Computed values

Ti2Si (space group P63/mmc); LDA; ΔE (vs. P-62m phase): 19.48 meV per atom
Li3SH (space group Pm-3m); LDA; formation enthalpy: -1.12 eV atom⁻¹
Ti2CSb (space group R-3m); r2SCAN; ρ_0λ within the basal plane: 6.851 10⁻¹⁶ Ω m²; bulk resistivity × MFP, c direction: 17.91 10⁻¹⁶ Ω m²
Mg6In2N (space group Fm-3m); PET-OMAD-S (machine-learned potential); lowest q = 0 optical phonon frequency ν_opt (minus sign if imaginary): 85.61 cm⁻¹
MoRhCu4 (space group F-43m); PET-OMAD-S (machine-learned potential); G_VRH: 81.34 GPa; E_VRH: 216.1 GPa; elastic stiffness c11: 326.6 GPa; elastic stiffness c12: 151.5 GPa; elastic stiffness c44: 77.44 GPa; Poisson's ratio (Voigt–Reuss–Hill average): 0.328
CdZn2S3 (space group Cmc21); HSE06; computed energy band gap: 2.83 eV
AgAuAl2O4 (space group P-6m2); PET-MAD-S 1.6 (machine-learned potential); volume: 11.1 Å^3/atom
Cr4PtGaS8 (space group F-43m); PET-OMat-S (machine-learned potential); formation enthalpy: -0.63 eV atom⁻¹